Simulation summary

Calculations on a surface O atom (bonded to H and Al, and to Al of the adsorbate; donating 2 H bonds to O; 0.2 Å above the adsorbate-free surface's top heavy atom) beside the adsorbed product of the step O-H* + O-AlEt2* → (O)2AlEt* + C2H6 (earlier: AlEt3 monomer binds at O-H and loses Et as C2H6) on hydroxyl-covered (0001) face of alpha-Al$_2$O$_3$ bearing 15.3 bridged OH groups per square nanometre (areal coverage of 0.73 per square nanometer) with r²SCAN ΔSCF on r²SCAN+rVV10 geometries (remark: its lab check passed, but had no case like this; the product may have lower forms) yield a core-level O 1s binding energy (from the vacuum level of the adsorbate-free surface, calibrated to one measured line) of 536.27 eV, a core-level O 1s binding-energy shift (relative to the substrate's own line) of 2.03 eV, an initial-state part of the O 1s shift (relative to the substrate's own line) of 1.42 eV and a final-state (screening) part of the O 1s shift (relative to the substrate's own line) of 0.61 eV. Calculations on Al(acac)(CH3)2 adsorbed on Al-terminated RuAl(100) (acac: acetylacetonate) with detailed balance with unit sticking on optB88-vdW//rev-vdW-DF2 (remark: the same calculation in rev-vdW-DF2 missed its lab check on binding energies) yield a log10 of the desorption rate constant in s⁻¹ (200 °C) of -9.4, a log10 of the desorption rate constant in s⁻¹ (300 °C) of -4.2 and a log10 of the desorption rate constant in s⁻¹ (400 °C) of -0.6. With DFT (r2SCAN), we obtain for an O atom (bonded to 2 In, 1 Ga and 1 Zn; to 1 In, 1 Ga and 1 Zn without the defect; 3.11 Å from the defect) at interstitial H (charge -1; as a hydroxyl; nearest metals Zn at 2.3 Å, Ga at 2.4 Å, Zn at 2.9 Å, In at 2.9 Å and Ga at 3.0 Å) in a-In–Ga–Zn–O with cation ratio In:Ga:Zn = 1:2:1 (remark: not checked against measurements; a learned potential made the glass; metals trap two of the electrons, and in HSE06 such forms are almost never as stable as charge +1; includes a lasting rearrangement of the glass; without the cell's charged background, about 0.2 eV higher per unit of positive charge; with the core hole its sign may differ) an initial-state O 1s binding-energy shift (relative to its element's mean in the defect-free film) of -0.08 eV and an initial-state O 1s binding-energy shift (relative to the same atom without the defect) of 0.34 eV. Calculations on regular Si-O bond near the a-HfO$_2$/a-SiO$_2$ interface (1.3 Å into the amorphous SiO2 from interface 1, total charge 0, reaction: Si-O + HF → Si-F + H-O) with r²SCAN+rVV10 (remark: one path at one site in one model; an end point may not be fully relaxed; more than one step, with one saddle converged; not checked against measurements) yield a reverse barrier of 0.12 eV. With HSE06 on r²SCAN geometries, we obtain for bulk InAs (F-43m) in which Be substitutes for 6.25% of the In (N_Be = 1.1×10²¹ cm⁻³) (ordered doping with neutral centers, lattice parameters constrained to undoped r2SCAN+rVV10 values, excluding spin-orbit coupling) (remark: not checked against measurements) a shift of the valence band edge on doping (aligned at the host's cores) of 0.090 eV, a spectral weight kept by the valence band edge of 96 %, a share of the valence band edge on Be of 0.7 %, a shift of the conduction band edge on doping (aligned at the host's cores) of 0.123 eV, a spectral weight kept by the conduction band edge of 99 % and a share of the conduction band edge on Be of 2.2 %. With r²SCAN-D4/SMD//B3LYP-D4, we obtain for the Si(OSiH$_3$)$_2$(OH)-NHSiH$_3$ + F⁻ reaction in water (Si–N cleavage, silicon oxynitride cluster model) (microsolvated by 3 extra waters, 1 mol/L etchant, associative route) (remark: this method missed its lab check) a Gibbs energy of the third intermediate relative to the separated reactants (adduct, 25 °C) of 33.7 kJ/mol and a Gibbs energy of the product complex relative to the separated reactants (25 °C) of -1.1 kJ/mol. With CCSD(T)//ωB97X-D3(BJ), we obtain for gaseous BF2Br (name: bromodifluoroborane) (remark: not checked against measurements; the ion is at best metastable) an adiabatic electron affinity of 0.01 eV and an anion vertical detachment energy of 1.74 eV. With DFT (r2SCAN), we obtain for an O atom (bonded to 2 Ga and 2 Zn; 3.97 Å from the defect) at an O vacancy holding one H (charge +1; as H on metal; the missing O was bonded to 1 In, 1 Ga and 2 Zn; nearest metals Ga at 1.7 Å, Zn at 2.1 Å, Zn at 2.3 Å, In at 2.8 Å and Ga at 3.5 Å) in amorphous In-Ga-Zn oxide (In:Ga:Zn = 1:3:2) (remark: such values missed their lab check; a learned potential made the glass) a quadrupole coupling C_Q of ¹⁷O of 1.33 MHz and a field-gradient asymmetry η of 0.70. With r²SCAN+rVV10, we obtain for Sn(NMe2)4 adsorbed on Si(100)-(2×1), with one Cl on each dimer atom (molecular adsorption, coverage 0.85 nm⁻²) (remark: the gap nearly closes, so it's sensitive to the cell and method; at best metastable, as a reacted form is lower in r2SCAN+rVV10) a net Bader charge on the adsorbate of 0.04 e and a vacuum level shift on adsorption of -0.16 eV. Calculations on the reaction Si-O + HF → Si-F + H-O of one molecule with one Si-O bond in Si$_{40}$O$_{70}$ model of amorphous SiOₓ with x = 1.75 (for one representative 1.62 Å Si–O bond, attacked Si coordinated by 4 O, leaving O by 2 Si, Si–O–Si angle 125°) with rev-vdW-DF2 on r²SCAN+rVV10 geometries (remark: barely checked against measurements; the glass is a bond-switching model; probably about 0.2 eV too low, to judge by coupled cluster on molecules; the attacked bond doesn't fully break) yield a transition-state energy (relative to the free gas and the empty glass) of 0.92 eV and an activation barrier (from the molecule's lowest state beside the bond) of 1.31 eV. Calculations on a surface S atom (bonded to H and Ge; 0.1 Å below the surface's top heavy atom; one of 4 alike) of (2×1)-reconstructed Ge(100) surface with one Ge–SH and one Ge–H per dimer, all Ge–SH on the same side of the row with r²SCAN on r²SCAN+rVV10 geometries yield a Bader charge of S (ground state) of -0.35 e, a Bader charge of S (with the core hole, counting its charge) of -0.25 e and a range of the initial-state S 2p3/2 shifts over the like atoms (highest less lowest) of 0.38 eV. With DFT (r2SCAN), we obtain for PdAl$_2$ [Fm-3m] (remark: not checked against measurements) a squared Drude plasma energy of 72.9 eV². With RPBE on rescaled rev-vdW-DF2 geometries, we obtain for C in place of one Ti atom in the top plane of the Si/Ti-terminated C54-TiSi2(131) surface (off-site relaxation of C, indices for a cell with a < b < c) (remark: the same calculation in rev-vdW-DF2 missed its lab check on pure metals; metastable, as the impurity lies lower away from the site) a substitution energy (C taken from gaseous CH4 minus 2 H2, Ti returned to solid Ti) of 4.40 eV and a segregation energy (from the like site 4.6 Å deep, negative if this site is favored) of -2.08 eV. With hybrid DFT (HSE06), we obtain for a nearest-neighbor Va$_\text{N}$–Va$_\text{Ga}$ pair in hexagonal gallium nitride (charge +3, spin 3/2, about Cs symmetry, nucleus: Ga with 4 N at 1.93 to 1.94 Å, 1.94 Å from the atom with the most spin, mean of 2 alike, the higher in isotropic coupling's size of 2 such) (remark: a state with opposed spins is lower; the ground state is unsure; the isotropic part lacks core polarization) a principal ⁶⁹Ga hyperfine value (smallest in size) of -34.6 MHz, a principal ⁶⁹Ga hyperfine value (middle in size) of -35.1 MHz and a principal ⁶⁹Ga hyperfine value (largest in size) of -35.9 MHz. With r²SCAN on r²SCAN+rVV10 geometries, we obtain for a Cl atom (in Cl3HMoO; bonded to Mo; one of 3 alike) of the adsorbed product of the step O-MoCl4* + H2O → O-MoCl3(OH)* + HCl (earlier: MoCl5 binds at O-H and loses Cl as HCl) on α-cristobalite SiO2(101) with 4.9 single silanols per nm² (coverage 0.61 per nm²) (remark: the product may have lower forms) a Bader charge of Cl (ground state) of -0.43 e, a Bader charge of Cl (with the core hole, counting its charge) of 0.12 e, an adsorbate's gain of Bader electrons with the core hole (which overstates the charge transfer) of 0.18 and a range of the initial-state Cl 2p3/2 shifts over the like atoms (highest less lowest) of 0.32 eV. Calculations on gaseous Sc(SH)⁻ (doublet, anion of: (sulfanyl)scandium) with ωB97X-D3(BJ) yield a zero-point energy of 0.211 eV.